Computed values

VMo4Si10 (I4/mmm)
functional: DFT-LDA
density of states within about 0.4 eV of the Fermi level: 0.208 states/eV per atom

Li2Cd5 (P4/mbm), fixed Li2Sn5 cell
functional: MS2
remark: doubtful
density of states within about 0.4 eV of the Fermi level: 0.348 states/eV per atom

Fe7PtPd6 (P4/mmm)
functional: DFT (PBEsol)
density of states within about 0.4 eV of the Fermi level: 0.725 states/eV per atom
spin polarisation near the Fermi level: -57.65 %
largest spin moment on one atom: 2.981 μB

Co2Ni3CuAl6 (Cm)
functional: DFT (PBE)
density of states within about 0.4 eV of the Fermi level: 0.515 states/eV per atom

WMo2ReSe8 (Pmm2), under biaxial strain of +2% in the (010) plane
functional: GFN1-xTB (tight binding)
remark: doubtful: it relaxed to a cell whose proportions differ from the given one's by over 8%
density of states within about 0.4 eV of the Fermi level: 0.250 states/eV per atom
energy relative to the unstrained cell: 6.268 meV/atom
mean in-plane stress, positive in tension: 2.687 GPa

W2TiVO8 (Pmmm), +3.6% shear strain between [010] and [001]
functional: DFT (PBE)
density of states within about 0.4 eV of the Fermi level: 0.646 states/eV per atom
energy relative to the unstrained cell: 4.706 meV/atom

ZrV5CN5 (P3m1), under biaxial strain of -1% in the (0001) plane
functional: DFT (PBEsol)
density of states within about 0.4 eV of the Fermi level: 0.439 states/eV per atom
energy relative to the unstrained cell: 3.886 meV/atom
mean in-plane stress, positive in tension: -6.858 GPa

HfZr2NbO8 (Cm)
functional: r2SCAN meta-GGA
remark: doubtful
density of states within about 0.4 eV of the Fermi level: 0.253 states/eV per atom